First-principles data

| compound | symmetry | case | method | remark | result |
|---|---|---|---|---|---|
| gaseous HfCl(OH)2⁻ | - | anion of: chlorodihydroxohafnium | ωB97M-V//ωB97X-D3(BJ) | - | spin multiplicity of the ground state 1 |
| V_O+2H complex in a-InGaZnO (In:Ga:Zn = 10:1:1) | - | mean over sites | HSE06 + transition-state theory with r²SCAN prefactors | a learned potential made the glass; not checked against measurements; in r2SCAN it would probably ionise first at some sites; a larger cell would probably lower r2SCAN's barrier at most sites | log10 of the rate per second for two H on metal sites converting to one H on metal and a hydroxyl, lowest-barrier path, charge 0, at 100 °C -5.3; log10 of the rate per second for two H on metal sites converting to one H on metal and a hydroxyl, lowest-barrier path, charge 0, at 250 °C 0.0; log10 of the rate per second for two H on metal sites converting to one H on metal and a hydroxyl, lowest-barrier path, charge 0, at 400 °C 3.0 |
| non-crystalline SiBCN with 8 atom % H (represented by Si28B24N54C8H10) | - | reaction B-N + H2 → B-H + H-N of one molecule with one B-N bond, at one 1.49 Å bond picked as typical, with the attacked B bonded to 2 N and 1 C, and the leaving N to 1 B and 2 Si at angles of 104° and 129° to the bond, with the molecule beside it, before it reacts | r²SCAN+rVV10 | the glass is a bond-switching model | distance between the attacked B and the leaving N 1.49 Å; d(B–H) between the attacked atom and the attacking atom from the molecule 3.75 Å; distance of the transferred hydrogen from the incoming molecule's attacking hydrogen 0.75 Å; internuclear distance r from the migrating H to the leaving-group N 4.26 Å |
| an adlayer of dmap on Ni(111) | - | 1.32 nm² cell, dmap: 1-dimethylamino-2-propoxide | optB88-vdW//rev-vdW-DF2 | not checked against measurements; a forced packing, past saturation | average formation energy per adsorbate at a coverage of 4.5 nm⁻², relative to gas-phase CH4, H2O, NH3 and H2 4.13 eV |
| gas-phase ion-pair formation e⁻ + WF6(SMe2) → WF6⁻ + Me2S⁺ + e⁻ | - | - | PBE0-D3(BJ)//ωB97X-D3(BJ) | not checked against measurements | 0 K thermochemical threshold energy 5.64 eV |
| (Ca, Nb)-codoped w-GaN with Ca on 16.7% and Nb on 8.33% of cation sites | - | stress-free, one quasi-random Ga36Ca8Nb4N48 cell | DFT-HSE06 | not checked against measurements | piezoelectrically stiffened longitudinal sound velocity along the c axis 6.98 km s⁻¹ |
| polar orthorhombic (Pca21) Hf0.5Zr0.5O2 with Y on 6.25% of the cation sites and compensating vacancies on 1.56% of the O sites | - | (001) film at +1% biaxial strain, one quasi-random Hf15Zr15Y2O63 cell | DFT-PBEsol | not checked against measurements | mean static relative permittivity at constant strain 25.2; film k value (static, out-of-plane, fixed strain) 26.2; average ion-clamped dielectric constant ε∞ 5.24; low-frequency dielectric constant along [100], the long axis, at constant strain 21.8; constant-strain static dielectric constant, b-axis component 27.6; static k value along the polar c axis at fixed strain 26.2 |
| LaPd2Ga2 | P4/nmm | r2SCAN structure | r²SCAN + spin-orbit coupling + Boltzmann transport with a constant mean free path | the same calculation in r2SCAN missed its lab check; a lower, magnetic state may exist; the mean Hall coefficient's sign depends on the scattering that is assumed; so anisotropic that a polycrystal's value can lie far from the mean | ordinary Hall effect (OHE) coefficient in a weak a-axis magnetic field at 295 K (negative for electrons) -1.29 ×10⁻¹⁰ m³/C; ordinary Hall resistivity per unit field ρH/B at 295 K for weak B along c (negative for electron-like conduction) 0.575 ×10⁻¹⁰ m³/C; low-field ordinary Hall constant at 295 K, averaged over field directions (positive if hole-like) -0.667 ×10⁻¹⁰ m³/C |